First-principles data

1. hexagonal AlNi2Mg in P6_3/mmc: EAM (force field) (remark: without LO-TO splitting) top zone-centre optical mode 332 cm⁻¹
2. Ge2S3 in R-3: HSE06 calculated E_gap 0.68 eV
3. rhombohedral MgCaLi2Cl6 in R3: SevenNet-l3i5 (machine-learned potential) volume 22.1 Å3/atom
4. rock-salt YN in Fm-3m: LDA incompressibility 179 GPa
5. monoclinic Ga6ZrMg in C2/m, P4/mmm configuration: r2SCAN+D3(BJ)-ATM near-Fermi-level density of states (DOS, window half-width ≈ 0.4 eV) 0.368 states/eV per atom
6. hexagonal Ga2PbAu2 in P6_3/mmc: PBEsol c11 99.25 GPa, c12 72.48 GPa, c13 64.58 GPa, c33 122.7 GPa, c44 17.86 GPa
7. tetragonal ZnCuPt2 in I4/mmm: HSE06 (remark: doubtful: it includes the strain energy of another functional's geometry) formation energy from the elements -0.48 eV/atom
8. orthorhombic V2TiZr3Ge4 in Amm2: PET-MAD-S 1.6 (machine-learned potential) volume 17.2 Å3/atom